Computed values

compound  space group  case  method  remark  substitution energy E_sub [eV]
monoclinic MoAl₅  C2/c  Co_{Al} center (next to 9 Al and 3 Mo), 1 in 30  DFT-r2SCAN  -  0.2
monoclinic Rh₅Pt₇  C2/m  Al_{Pt} center (next to 6 Pt and 6 Rh), 1 in 21  DFT-r2SCAN  -  -2.7
cubic ScHfRuNi  F-43m  Co_{Ru} center, 1 in 8  MACE-MPA-0 (machine-learned potential)  -  0.7
orthorhombic HfZr₆C₂N₅  Imm2  B_{N} center (site 4 of 5), 1 in 10  SevenNet-l3i5 (machine-learned potential)  -  2.2
MgBi₂Te₄  -  Sn_{Bi} center in a sheet, 1 in 8  DFT-r2SCAN  -  0.4
orthorhombic Rb₂CdPb  Cmcm  Sb_{Pb} center, 1 in 8  DFT-HSE06  doubtful  -0.7
BiNbO4  P-1  Ce substituting for Nb (site 2 of 2), 1 in 4  DFT-PBEsol  -  0.7
tetragonal MgGa₂Te₄  I-4  Bi_{Mg} center, 1 in 5  DFT-PBEsol  -  2.6
monoclinic In₃Ga₂AlAs₆  P2  Mg_{In} center (site 2 of 2), 1 in 6  r2SCAN+rVV10+SOC  doubtful: it includes the strain energy of another functional's geometry  0.2
Ca4Bi2O  I4/mmm  Cl substituting for O, 1 in 5  DFT-PBEsol  -  3.4
monoclinic W₃SnS₄Se₄  Pm  Cl_{S} center (site 1 of 4), 1 in 8  rev-vdW-DF2  doubtful: it includes the strain energy of another functional's geometry  1.1
In8P5As3  P3m1  S substituting for P (site 5 of 5), 1 in 15  DFT-r2SCAN  doubtful  0.0